{"compound": "monoclinic Rb3BP2", "space_group": "C2/c", "method": "r2SCAN and r2SCAN+rVV10", "electronic permittivity": 4.01, "ionic permittivity": 3.79, "refractive index": 2.00, "birefringence": 0.421, "reflectance below the gap": 0.112, "electronic polarisability [Å³ per formula unit]": 22.8}
{"compound": "rhombohedral NiTi(PO4)2", "space_group": "R3", "method": "HSE06", "electronic permittivity": 3.33, "refractive index": 1.82, "birefringence": 0.012, "reflectance below the gap": 0.085, "electronic polarisability [Å³ per formula unit]": 14.9}
{"compound": "cubic La2Pt2O7", "space_group": "Fd-3m", "method": "r2SCAN", "electronic permittivity": 6.94, "ionic permittivity": 9.27, "refractive index": 2.63, "birefringence": 0.000, "reflectance below the gap": 0.202, "electronic polarisability [Å³ per formula unit]": 23.2}
{"compound": "monoclinic Ca2MnHfO6", "space_group": "P21/c", "method": "r2SCAN+U and HSE06", "electronic permittivity": 4.88, "ionic permittivity": 18.2, "refractive index": 2.21, "birefringence": 0.016, "reflectance below the gap": 0.142, "electronic polarisability [Å³ per formula unit]": 15.5}
{"compound": "tetragonal Sr5OS4", "space_group": "I4", "method": "HSE06", "electronic permittivity": 4.09, "refractive index": 2.02, "birefringence": 0.001, "reflectance below the gap": 0.115, "electronic polarisability [Å³ per formula unit]": 30.7}
{"compound": "antiperovskite Ca3SbN", "method": "r2SCAN", "electronic permittivity": 8.64, "ionic permittivity": 14.4, "refractive index": 2.94, "birefringence": 0.000, "reflectance below the gap": 0.242, "electronic polarisability [Å³ per formula unit]": 19.5}
{"compound": "monoclinic CrH2P3O10", "space_group": "P21/c", "method": "r2SCAN+U and HSE06", "electronic permittivity": 2.58, "ionic permittivity": 2.27, "refractive index": 1.61, "birefringence": 0.008, "reflectance below the gap": 0.054, "electronic polarisability [Å³ per formula unit]": 15.1}
{"compound": "tetragonal YbHCl", "space_group": "P4/nmm", "method": "HSE06", "electronic permittivity": 4.16, "refractive index": 2.04, "birefringence": 0.034, "reflectance below the gap": 0.117, "electronic polarisability [Å³ per formula unit]": 5.93}
{"compound": "cubic Co4SnS8", "space_group": "F-43m", "method": "r2SCAN", "electronic permittivity": 13.4, "ionic permittivity": 0.72, "refractive index": 3.65, "birefringence": 0.000, "reflectance below the gap": 0.325, "electronic polarisability [Å³ per formula unit]": 44.4}
{"compound": "AgIrF5", "space_group": "C2/c", "method": "HSE06", "electronic permittivity": 2.88, "refractive index": 1.70, "birefringence": 0.115, "reflectance below the gap": 0.067, "electronic polarisability [Å³ per formula unit]": 10.1}
{"compound": "winstanleyite (titanium tellurite)", "method": "r2SCAN", "electronic permittivity": 5.12, "ionic permittivity": 59.4, "refractive index": 2.26, "birefringence": 0.000, "reflectance below the gap": 0.150, "electronic polarisability [Å³ per formula unit]": 23.4, "lab value": "refractive index = 2.34 (winstanleyite, at 589 nm)"}
{"compound": "CoMnO3", "space_group": "R-3", "method": "PBEsol+U", "electronic permittivity": 9.68, "ionic permittivity": 6.67, "refractive index": 3.11, "birefringence": 0.367, "reflectance below the gap": 0.264, "electronic polarisability [Å³ per formula unit]": 8.53}
{"compound": "cubic lithium gallium nitride", "space_group": "Ia-3", "method": "r2SCAN", "electronic permittivity": 4.75, "ionic permittivity": 5.99, "refractive index": 2.18, "birefringence": 0.000, "reflectance below the gap": 0.138, "electronic polarisability [Å³ per formula unit]": 7.24}
{"compound": "A-site-ordered perovskite SrCu3Sn4O12", "method": "r2SCAN and HSE06", "electronic permittivity": 4.28, "ionic permittivity": 7.79, "refractive index": 2.07, "birefringence": 0.000, "reflectance below the gap": 0.121, "electronic polarisability [Å³ per formula unit]": 28.4}
{"compound": "rhombohedral SrFe3(CO3)4", "space_group": "R3", "method": "r2SCAN+U and HSE06", "electronic permittivity": 2.98, "ionic permittivity": 7.17, "refractive index": 1.73, "birefringence": 0.199, "reflectance below the gap": 0.071, "electronic polarisability [Å³ per formula unit]": 20.7}
{"compound": "FeV(P2O7)2", "space_group": "P1", "method": "r2SCAN+U and HSE06", "electronic permittivity": 3.52, "ionic permittivity": 9.58, "refractive index": 1.88, "birefringence": 0.172, "reflectance below the gap": 0.093, "electronic polarisability [Å³ per formula unit]": 27.9}
{"compound": "triclinic AgV2F12", "space_group": "P-1", "method": "HSE06", "electronic permittivity": 2.77, "refractive index": 1.66, "birefringence": 0.119, "reflectance below the gap": 0.062, "electronic polarisability [Å³ per formula unit]": 17.0}
{"compound": "orthorhombic CuTaO3", "space_group": "Pnma", "method": "r2SCAN", "remark": "has imaginary modes", "electronic permittivity": 8.09, "refractive index": 2.84, "birefringence": 0.123, "reflectance below the gap": 0.230, "electronic polarisability [Å³ per formula unit]": 9.41, "highest polar longitudinal frequency [cm-1]": 714}
{"compound": "triclinic Bi4MgO8", "space_group": "P1", "method": "r2SCAN", "electronic permittivity": 5.92, "ionic permittivity": 17.4, "refractive index": 2.43, "birefringence": 0.265, "reflectance below the gap": 0.174, "electronic polarisability [Å³ per formula unit]": 30.0}
{"compound": "Y2CuO4", "space_group": "Cmce", "method": "r2SCAN and HSE06", "electronic permittivity": 4.46, "ionic permittivity": 9.84, "refractive index": 2.11, "birefringence": 0.261, "reflectance below the gap": 0.128, "electronic polarisability [Å³ per formula unit]": 11.2}
{"compound": "K2Cu2ThS4", "space_group": "C2/m", "method": "r2SCAN", "electronic permittivity": 5.33, "ionic permittivity": 5.60, "refractive index": 2.31, "birefringence": 0.460, "reflectance below the gap": 0.157, "electronic polarisability [Å³ per formula unit]": 29.4}
{"compound": "cubic TiAuGa", "space_group": "F-43m", "method": "r2SCAN", "electronic permittivity": 22.3, "ionic permittivity": 3.65, "refractive index": 4.72, "birefringence": 0.000, "reflectance below the gap": 0.423, "electronic polarisability [Å³ per formula unit]": 11.6}
{"compound": "monoclinic YAl3O6", "space_group": "C2/c", "method": "HSE06", "electronic permittivity": 3.17, "refractive index": 1.78, "birefringence": 0.047, "reflectance below the gap": 0.079, "electronic polarisability [Å³ per formula unit]": 10.7}
{"compound": "cubic Ag2MgNiF6", "space_group": "Fm-3m", "method": "HSE06", "electronic permittivity": 2.57, "refractive index": 1.60, "birefringence": 0.000, "reflectance below the gap": 0.054, "electronic polarisability [Å³ per formula unit]": 9.97}